First-principles data

Task: estimate the HSE06-D3(BJ)//r2SCAN+rVV10 result for bis(cyclopentadienyl)dimethylhafnium adsorbed on a full inhibitor layer of acetylacetone (enol) (bound by Hacac + OH* → C5H7O2* + H2O; 3.3 per nm²), less one molecule per cell, on amorphous HfO2 with 6.7 OH per nm² (1.19 nm² cell) (remark: not checked against measurements; one patch of a glass that a learned potential made).
Answer: non-dissociative adsorption energy (negative if bound) -0.69 eV

Q: What does LC-ωPBE give for an N dangling bond (backed by three Ga) near the interface of Si3N4 on GaN(1-100) (1.0 Å into the GaN from interface 2, total charge 0, reaction: N• + H2 → N-H + H) (remark: one path at one site in one model; the start was held apart, and is no minimum; a doubtful saddle; no saddle lies above both ends; more than one step, with one saddle converged; not checked against measurements)?
A: The Ea (forward) is 0.00 eV.

Task: estimate the PBEsol on rescaled r2SCAN geometries result for a freestanding 0.62-nm-thick (111)-oriented thin film of cubic copper (Fm-3m, no. 225) (thickness: 3 atomic layers, top-side adsorbate: ordered N at 9 atoms/nm², temperature: 300 K, transport direction: [10-1]) (remark: not checked against measurements).
Answer: ballistic-limit G/W 5.43 G₀/nm, ballistic conductance per unit area 0.682 ×10¹⁵ S/m², ballistic conductance per unit area relative to bulk 0.576, fraction of bulk conductivity at the same constant scattering time 0.316 and ballistic conductance relative to the clean film along the same crystal direction 0.517

Q: What does optB88-vdW//r2SCAN+rVV10 give for MoCl5 adsorbed on a full inhibitor layer of butylphosphonic acid (bound by BuPO3H2 + OH* → PC4H10O3* + H2O; 5.4 per nm²), less one molecule per cell, on amorphous Al2O3 with 7.2×10¹⁴ OH/cm² (cell footprint 1.11 nm²) (remark: not checked against measurements; includes a rearrangement of the surface; one patch of a glass that a learned potential made; the reference layer relaxed to a lower form; the slab has a lower form)?
A: The non-dissociative adsorption energy (negative if bound) is -1.51 eV.